First-principles data

| formula | symmetry | case | method | remark | result |
|---|---|---|---|---|---|
| AuBiH4 | Cmmm | at 1.5 GPa | LDA (VWN) | - | electronic DOS in a window of about ±0.2 eV centered on the Fermi energy 0.250 states/eV per atom |
| Al3Ta3N8 | Pm | - | r2SCAN | doubtful | electron band mass 3.00 m0 |
| monoclinic In$_{4}$Al$_{4}$NP$_{7}$ | Cm, No. 8 | - | PBE+D3(BJ) | doubtful: the gap is so narrow that the bands may be crossed or inverted | computed energy band gap 0.04 eV |
| orthorhombic TiVN$_{2}$ | Pmm2, No. 25 | biaxially strained by +2% in the (010) plane | LAK | - | average volume per atom 9.7 Å³ per atom |
| Ti4Si3Ge | P2/m | - | PET-MAD-S 1.6 (machine-learned potential) | without LO-TO splitting | highest-frequency Γ mode without LO–TO splitting 395 1/cm |
| IrCuAl6 | P-6m2 | at 7.5 GPa | WC | - | electronic DOS in a window of about ±0.2 eV centered on the Fermi energy 0.314 states/eV per atom |
| monoclinic ordered MoSe$_{0.75}$Te$_{1.25}$ | Pm, No. 6 | at a pressure of 2 GPa | LDA | doubtful: the average over energy may be far from the value at the Fermi level itself, and can even change the other way | electronic DOS in a window of about ±0.4 eV centered on the Fermi energy 0.345 states/eV per atom |
| CoPd | Pmmn | +1.5% biaxial strain in the (010) plane, other dimensions held | PBEsol | doubtful | total energy per atom referenced to zero strain 7.059 meV/atom |
| trigonal BeZn$_{3}$Te$_{4}$ | P3m1, No. 156 | - | PBEsol | without LO-TO splitting | highest-frequency Γ mode without LO–TO splitting 462 1/cm |
| 4H-Ag | P63/mmc | - | r2SCAN+D3(BJ) | - | electronic DOS in a window of about ±0.2 eV centered on the Fermi energy 0.262 states/eV per atom; mean magnitude of the group velocity on the Fermi surface 14.34 10⁵ m/s; total energy with respect to the R$\bar{3}$m structure 0.63 meV/atom |
| tetragonal KAlNb$_{2}$O$_{6}$ | I$\bar{4}$2m, No. 121 | lattice fixed to that of KScNb$_{2}$O$_{6}$ | PBEsol | - | electronic DOS in a window of about ±0.2 eV centered on the Fermi energy 0.519 states/eV per atom |
| monoclinic MnGeS$_{2}$ | C2/m, No. 12 | biaxially strained by -1.5% in the (001) plane | HSE06 | - | computed energy band gap 1.11 eV |